DFT results

compound & theory & result \\
\hline
TiN on 1.2 nm HfO2 and 0.4 nm SiO2, oxygen plane with 2 C and 1 N & drift-diffusion with the PBEsol barrier (HSE06 oxide band edges) & V$_{th}$ 0.285 V; sheet carrier concentration in the channel 9.86 10¹²/cm² \\
TiC on 1.9 nm HfO2 and 0.7 nm SiO2, oxygen plane with 3 N, contact plane with 4 Al & LDA & V$_{th}$ 0.0587 V; log₁₀ of the leakage current density through the gate stack -3.27 A/cm²; sheet carrier concentration in the channel 9.91 10¹²/cm²; effective work function of the gate electrode (Φ$_{m}$,eff) 4.26 eV; interfacial separation energy 6.40 J/m² \\